| Formula | Symmetry | Theory | Result |
|---|---|---|---|
| LiMn₄Al₈ | I4/mmm, #139 | r2SCAN | D_calc 3.67 g/cm³; formation energy with respect to competing phases 61 meV per atom; energy of cohesion 3.53 eV per atom; density of states at the Fermi energy 0.50 per eV per atom |
| BaS₂O₇ | P1, #1 | HSE06 | ΔEf -1.88 eV per atom |